First-principles data

gaseous GeCl3(hfac), name: trichloro(hexafluoroacetylacetonato)germane by ωB97M-V//ωB97X-D3(BJ) => C 2p share of the extra electron's orbital in the relaxed anion 66 %, O 2p share of the extra electron's orbital in the relaxed anion 24 %, F 2p share of the extra electron's orbital in the relaxed anion 5 %, root-mean-square radius of the extra electron's orbital in the relaxed anion 1.9 Å